Computed values

isolated neutral Sr–Pt atom pair, lowest-energy state found, classical scattering from the repulsive branch, as a function of c.m. collision energy | scalar-relativistic LDA (remark: not checked against measurements) | MTCS at 100 eV 4.93 Å² | MTCS at 300 eV 3.29 Å² | MTCS at 1000 eV 1.93 Å² | MTCS at 3000 eV 1.06 Å²
isolated neutral Ne–Bi atom pair, lowest-energy state found, classical scattering from the repulsive branch, as a function of c.m. collision energy | scalar-relativistic LDA (remark: not checked against measurements) | MTCS at 100 eV 3.76 Å² | MTCS at 300 eV 2.30 Å² | MTCS at 1000 eV 1.17 Å² | MTCS at 3000 eV 0.576 Å²
isolated neutral Cr–La atom pair, lowest-energy state found, classical scattering from the repulsive branch, as a function of c.m. collision energy | scalar-relativistic CCSD(T) (remark: not checked against measurements; less sure, as one determinant describes the pair poorly) | MTCS at 100 eV 4.24 Å² | MTCS at 300 eV 2.71 Å² | MTCS at 1000 eV 1.49 Å² | MTCS at 3000 eV 0.784 Å²
isolated neutral Sr–Ir atom pair, lowest-energy state found, classical scattering from the repulsive branch, as a function of c.m. collision energy | scalar-relativistic PBE0 (remark: not checked against measurements) | MTCS at 100 eV 4.88 Å² | MTCS at 300 eV 3.27 Å² | MTCS at 1000 eV 1.91 Å² | MTCS at 3000 eV 1.05 Å²
an isolated pair of neutral V and Hg atoms, lowest electronic state found, classical scattering by the repulsive part of the potential, by centre-of-mass energy | scalar-relativistic CCSD(T) (remark: not checked against measurements) | MTCS at 100 eV 4.64 Å²
isolated neutral Pd–Te atom pair, lowest-energy state found, classical scattering from the repulsive branch, as a function of c.m. collision energy | scalar-relativistic Hartree-Fock (remark: not checked against measurements) | MTCS at 100 eV 5.40 Å² | MTCS at 300 eV 3.55 Å² | MTCS at 1000 eV 1.99 Å² | MTCS at 3000 eV 1.09 Å²
an isolated pair of neutral Li and Ti atoms, lowest electronic state found, classical scattering by the repulsive part of the potential, by centre-of-mass energy | scalar-relativistic r²SCAN (remark: not checked against measurements) | MTCS at 100 eV 1.61 Å² | MTCS at 300 eV 0.752 Å² | MTCS at 1000 eV 0.294 Å² | MTCS at 3000 eV 0.103 Å²
isolated neutral Zn–Br atom pair, lowest-energy state found, classical scattering from the repulsive branch, as a function of c.m. collision energy | scalar-relativistic ωB97M-V (remark: not checked against measurements) | MTCS at 100 eV 3.81 Å² | MTCS at 300 eV 2.39 Å² | MTCS at 1000 eV 1.35 Å² | MTCS at 3000 eV 0.694 Å²
isolated neutral Ge–Ba atom pair, lowest-energy state found, classical scattering from the repulsive branch, as a function of c.m. collision energy | scalar-relativistic ωB97M-V (remark: not checked against measurements) | MTCS at 100 eV 5.12 Å² | MTCS at 300 eV 3.13 Å² | MTCS at 1000 eV 1.72 Å² | MTCS at 3000 eV 0.901 Å²
an isolated pair of neutral K and Ta atoms, lowest electronic state found, classical scattering by the repulsive part of the potential, by centre-of-mass energy | scalar-relativistic PBE0 (remark: not checked against measurements) | MTCS at 100 eV 4.32 Å² | MTCS at 300 eV 2.64 Å² | MTCS at 1000 eV 1.42 Å² | MTCS at 3000 eV 0.736 Å²
an isolated pair of neutral He and Sr atoms, lowest electronic state found, classical scattering by the repulsive part of the potential, by centre-of-mass energy | scalar-relativistic ωB97M-V (remark: not checked against measurements) | MTCS at 100 eV 1.70 Å² | MTCS at 300 eV 0.810 Å² | MTCS at 1000 eV 0.299 Å² | MTCS at 3000 eV 0.103 Å²
isolated neutral Tc–Pt atom pair, lowest-energy state found, classical scattering from the repulsive branch, as a function of c.m. collision energy | scalar-relativistic PBE0 (remark: not checked against measurements) | MTCS at 100 eV 4.93 Å² | MTCS at 300 eV 3.35 Å² | MTCS at 1000 eV 2.00 Å² | MTCS at 3000 eV 1.13 Å²